Simulation summary

* Sc/V co-doped tetragonal HfO₂ (P42/nmc) with 6.25% Sc and 6.25% V on the cation sites, fully relaxed, single Hf₂₈Sc₂V₂O₆₄ SQS: PBEsol (remark: the same calculation in r2SCAN+rVV10 missed its lab check; the tetragonal cell is distorted, and is tetragonal only on average) ΔE vs. Pca2_1 7.3 meV per formula unit
* hexagonal AlN (P63mc) with Sn substituting for 6.25% of the Al atoms (3.0×10²¹ cm⁻³), periodically repeated neutral dopants, lattice constants fixed at the undoped r2SCAN values, no SOC: HSE06 on r2SCAN geometries (remark: not checked against measurements) mean energy of the minority-spin Sn p level in the conduction band (above the valence band edge) 6.48 eV, bottom of the minority-spin Sn p level in the conduction band (above the valence band edge) 6.07 eV, top of the minority-spin Sn p level in the conduction band (above the valence band edge) 6.66 eV, filling of the minority-spin Sn p level in the conduction band 0.0 %, share on Sn of the minority-spin Sn p level in the conduction band 27 %
* Ni(CH₂CHCH₂)₂* → Ni(CH₂CHCH₂)(CH₂CHCH)* + H* on Si-terminated NiSi₂(111) with 15.6 Si/nm² preadsorbed, cell cross-section 1.15 nm^2: harmonic transition-state theory on RPBE//rev-vdW-DF2 (remark: the surface itself rearranges; the layer rearranges into a higher form than its reference, and a lower one may exist; may be too fast, as any rise to the separated fragments isn't counted) log10 kf(200 °C) in s⁻¹ 0.4, log10 kf(300 °C) in s⁻¹ 2.6, log10 kf(400 °C) in s⁻¹ 4.2, log10 of the reactive uptake coefficient per gas-surface collision at T = 300 °C -11.4
* wurtzite GaN, pair made of the nitrogen vacancy and substitutional indium on the gallium site, charge 0, spin 1/2, about Cs symmetry, nucleus: N with 4 Ga at 1.94 to 1.95 Å, 5.05 Å from the atom with the most spin, mean of 2 alike: HSE06 spin-up minus spin-down p occupation in the atom's PAW sphere 0.025 electrons
* alpha-quartz SiO₂, pair made of substitutional gallium on the silicon site and substitutional gallium on the silicon site, charge -1, spin 1/2, about C1 symmetry, nucleus: Ga with 4 O at 1.77 to 1.92 Å, part of the defect, 1.92 Å from the atom with the most spin: DD-PBE0 on HSE06 geometries (remark: the isotropic part lacks core polarization) isotropic hyperfine parameter a(⁶⁹Ga) -66.6 MHz, dipolar hyperfine coupling T(⁶⁹Ga) (A∥ = A_iso + 2T) -1.63 MHz
* In vacancy close to the interface between Al₂O₃ and the In-terminated InP(001) surface, 1.2 Å into the InP from interface 1, the upper cation-terminated (001) face of InP against Al2O3, at a site bonded to 2 O + 2 P, Fermi level at the VBM of InP, against tetragonal In: r2SCAN (remark: one site in one model; the defect moves or rebonds away from this site; a charge may be bound only by the small cell; not checked against measurements) ΔHf (q = +3) 1.28 eV, ΔHf (q = +2) 1.67 eV
* Ge substituting for Cu at the (211) twin boundary in θ-CuAl₂, A = 0.74 nm² per solute: r2SCAN (remark: not checked against measurements) impurity segregation energy at the most favourable site with respect to a substitutional lattice site in bulk CuAl₂ (negative = exothermic) -0.19 eV
* free-standing ZrO₂ slab (parent phase: tetragonal P42/nmc, orientation: (112), cation layers: 8), indexed in a 3.6 × 3.6 × 5.2 Å basis, double-sided HCl adsorption, 3 per side per 37 Å² cell: PBEsol on r2SCAN+rVV10 geometries (remark: not checked against measurements; the bare film is only metastable; it may have no barrier to the lower form; only metastable) [E(slab + n HCl) − E(bare slab) − n E(HCl)]/n -1.538 eV